First-principles data

Task: estimate the HISS result for the (100) surface of Ti2NbAl5 (I4/mmm) (3.9 Å film).
Answer: DOS within ~0.2 eV of E_F 0.739 states/eV per atom